First-principles data

rhombohedral NaLiYScSeS3 (R-3m, no. 166), (0001) facet by r2SCAN meta-GGA -> IP 4.54 eV
rhombohedral CoBO3 (R-3c, no. 167), (10-14) facet, NSP calculation by r2SCAN meta-GGA -> IP 6.97 eV